Computed values

| formula | space group | method | remark | result |
|---|---|---|---|---|
| PbSn2Si | I-42d | SG4 | - | average DOS within approximately ±0.4 eV of the Fermi level 0.125 states/eV per atom |
| VZrTa4N6 | P-6 | DFT (PBEsol) | - | average DOS within approximately ±0.4 eV of the Fermi level 0.166 states/eV per atom; polycrystalline shear modulus in the Voigt-Reuss-Hill approximation 181.1 GPa; modulus of elasticity (Hill average) 452.4 GPa; C11 521.3 GPa; C12 215.9 GPa; C13 145.3 GPa |
| Ta2NbN3 | Ima2 | r2SCAN meta-GGA | - | average DOS within approximately ±0.4 eV of the Fermi level 0.111 states/eV per atom |
| CrIr3 | R-3m | DFT-LDA | - | average DOS within approximately ±0.4 eV of the Fermi level 0.835 states/eV per atom; electron spin polarization in an energy window around EF 30.07 %; max. atomic spin moment ms 1.375 μ_B |
| InZnRh2V2 | P4mm | r²SCAN+D3(BJ)-ATM | doubtful | average DOS within approximately ±0.4 eV of the Fermi level 0.811 states/eV per atom |
| Co5Ta3 | Cmmm | DFT (PBEsol) | - | average DOS within approximately ±0.4 eV of the Fermi level 0.917 states/eV per atom; polycrystalline shear modulus in the Voigt-Reuss-Hill approximation 70.88 GPa; modulus of elasticity (Hill average) 194.5 GPa; ω_max(Γ) of the simulation cell 241.8 1/cm; ν (Hill average) 0.372; polycrystalline longitudinal elastic wave velocity vl 5.048 km/s |
| Ga3Zr4Hf2O3 | P1 | HISS | - | average DOS within approximately ±0.4 eV of the Fermi level 0.467 states/eV per atom; mixing energy relative to Hf2GaO and Zr2GaO in the R3m structure -2.117 meV per atom |
| AlCu | Pmmn | DFT-LDA | - | average DOS within approximately ±0.4 eV of the Fermi level 0.268 states/eV per atom |
| Pt4In5Hf | C2/m | HSEsol | - | average DOS within approximately ±0.4 eV of the Fermi level 0.205 states/eV per atom; mixing energy relative to Hf3Pt2 and In3Pt2 in the P-3m1 structure -61.47 meV per atom |
| ZrHfCo4Ge4 | Cmmm | LAK | - | average DOS within approximately ±0.4 eV of the Fermi level 0.525 states/eV per atom |
| Sn2Ni2BaO7 | I4/mmm | optPBE-vdW | not the ground state | average DOS within approximately ±0.4 eV of the Fermi level 0.115 states/eV per atom; electron spin polarization in an energy window around EF 12.17 %; max. atomic spin moment ms 1.567 μ_B |
| A15 PtNb3 | - | DFT-LDA | - | average DOS within approximately ±0.4 eV of the Fermi level 1.067 states/eV per atom |